Calculated properties

Crystal & Symmetry & Case & Functional & Result \\
\hline
GaSb & - & (110) in-plane biaxial strain of +1.5%, no out-of-plane cell relaxation & DFT-PBE & average nearest-neighbor distance 2.712 angstrom; d$_{min}$(Ga–first shell) 2.712 angstrom; longest Ga–X distance (X = first-shell neighbor) 2.724 angstrom \\
orthorhombic FeNi & Fmmm & uniaxial ε_[100] = +2%, ε$_⊥$ = 0 & DFT-PBEsol & average nearest-neighbor distance 2.457 angstrom; d$_{min}$(Fe–first shell) 2.441 angstrom; longest Fe–X distance (X = first-shell neighbor) 2.647 angstrom \\
orthorhombic WNbO$_5$ & Amm2 & at the lattice parameters of RuWO$_5$ & DFT-PBE & average nearest-neighbor distance 1.910 angstrom; average distance from the Nb site to its 6 nearest neighbors 1.999 angstrom \\
Pb4S3Se & - & sheet & rev-vdW-DF2 & average nearest-neighbor distance 2.794 angstrom; out-of-plane distance between the outermost atoms 8.854 angstrom; unit-cell parameter a 4.254 angstrom; b-axis length 4.255 angstrom; average distance from the Pb site to the atoms in its nearest-neighbour shell 2.943 angstrom \\
hexagonal WSe$_2$ & P6$_3$/mmc & at the lattice parameters of WS$_2$ & rVV10 & average nearest-neighbor distance 2.534 angstrom; average distance from the Se site to its 3 nearest neighbors 2.534 angstrom \\
CaMg4Sc & R3m & on the lattice of CaMg4Nd & DFT-PBEsol & average nearest-neighbor distance 3.229 angstrom; average distance from the Sc site to its 16 nearest neighbors 3.635 angstrom \\
rhombohedral ordered Si$_{3.5}$Ge$_{1.5}$C$_2$ & R3m & (0001) in-plane biaxial strain of -2.25%, no out-of-plane cell relaxation & DFT-PBE & average nearest-neighbor distance 1.993 angstrom; d$_{min}$(Ge–first shell) 2.301 angstrom; longest Ge–X distance (X = first-shell neighbor) 2.392 angstrom \\
monoclinic RbSbO$_2$ & C2/c & at the lattice parameters of CsSbO$_2$ & DFT-PBEsol & average nearest-neighbor distance 2.219 angstrom; average distance from the Rb site to its 6 nearest neighbors 3.157 angstrom \\
cubic AgNi$_4$Er & F$\bar{4}$3m & (001) in-plane biaxial strain of -1.5%, no out-of-plane cell relaxation & DFT-PBEsol & average nearest-neighbor distance 2.518 angstrom; d$_{min}$(Ag–first shell) 2.801 angstrom; longest Ag–X distance (X = first-shell neighbor) 2.938 angstrom \\
monoclinic NbAlLu$_4$O$_{10}$ & Cc & (001) in-plane biaxial strain of +4.5%, no out-of-plane cell relaxation & DFT-PBE & average nearest-neighbor distance 1.948 angstrom; d$_{min}$(Al–first shell) 1.802 angstrom; longest Al–X distance (X = first-shell neighbor) 1.836 angstrom \\
orthorhombic SiO$_2$ & Ima2 & (001) in-plane biaxial strain of +2%, no out-of-plane cell relaxation & DFT-PBEsol & average nearest-neighbor distance 1.622 angstrom; d$_{min}$(O–first shell) 1.619 angstrom; longest O–X distance (X = first-shell neighbor) 1.632 angstrom \\
tetragonal Ru$_2$NbTi & P4/mmm & (001) in-plane biaxial strain of +2%, no out-of-plane cell relaxation & DFT-PBEsol & average nearest-neighbor distance 2.716 angstrom; d$_{min}$(Ti–first shell) 2.716 angstrom; longest Ti–X distance (X = first-shell neighbor) 2.716 angstrom \\